At the r²SCAN level, AlGaMgSe4 (space group R3m) shows a heat of formation of -0.91 eV per atom. At the GGA-PBEsol level, FeAu2Ni4 (space group R-3m) (remark: doubtful: it includes the strain energy of another functional's geometry) shows a heat of formation of 0.23 eV per atom. At the PET-OMAD-S (machine-learned potential) level, Li4Na2HgPb (space group P4/mmm) shows a heat of formation of -0.25 eV per atom. At the LAK level, Pb2SSe (space group R-3m) (remark: doubtful: it includes the strain energy of another functional's geometry) shows a heat of formation of -0.73 eV per atom. At the rev-vdW-DF2 level, NbWTaSi6 (space group Fmm2) shows a heat of formation of -0.32 eV per atom. According to GGA-PBEsol, NbReS2Se2 (space group P-6m2) (remark: doubtful: it includes the strain energy of another functional's geometry) has a heat of formation of -0.66 eV per atom. According to GGA-PBE, ScGaAl2O6 (space group R3) has a heat of formation of -2.80 eV per atom. According to DFT-LDA, HfSi3O8 (space group R3m) has a heat of formation of -3.20 eV per atom. At the GGA-PBEsol level, GeSb2S4 (space group I-4m2) shows a heat of formation of -0.21 eV per atom. According to GGA-PBE, YScAlN3 (space group P3m1) (remark: doubtful: it includes the strain energy of another functional's geometry) has a heat of formation of -1.44 eV per atom. According to GGA-PBE, V9Fe3Ga4 (space group Pm) has a heat of formation of -0.22 eV per atom. At the GGA-PBE level, Ca2SnZrO6 (space group Fm-3m) shows a heat of formation of -2.64 eV per atom. At the LAK level, ZrTi7Si8 (space group Pmmm) (remark: doubtful: it includes the strain energy of another functional's geometry) shows a heat of formation of -0.41 eV per atom. At the GGA-PBEsol level, FePt2Ni (space group P4/mmm) shows a heat of formation of -0.19 eV per atom. According to r²SCAN, Mn3InC (space group Pm-3m) (remark: doubtful: it includes the strain energy of another functional's geometry) has a heat of formation of 0.01 eV per atom. At the MACE-MPA-0 (machine-learned potential) level, NaNdBiI (space group P4/mmm) shows a heat of formation of -1.02 eV per atom. According to DFT-LDA, ordered PtGe0.125Si0.875 (space group Pm) (remark: doubtful: it includes the strain energy of another functional's geometry) has a heat of formation of -0.70 eV per atom. At the GGA-PBEsol level, Li3Ge2 (space group P4/mbm) shows a heat of formation of -0.28 eV per atom. According to WC, Hf3WO8 (space group Pmmm) (remark: doubtful: it includes the strain energy of another functional's geometry) has a heat of formation of -2.98 eV per atom. According to GGA-PBE, Sc4PO4Cl (space group C2/m) has a heat of formation of -2.83 eV per atom. According to PET-OMat-S (machine-learned potential), L11 PtAg has a heat of formation of -0.06 eV per atom. According to r²SCAN, ordered In0.5Sc0.5N (space group P3m1) (remark: doubtful: it includes the strain energy of another functional's geometry) has a heat of formation of -0.99 eV per atom. At the GGA-PBE level, AuSi2Sb2 (space group C2/c) shows a heat of formation of 0.20 eV per atom. According to r²SCAN, Ti2YScO6 (space group P3m1) has a heat of formation of -3.34 eV per atom.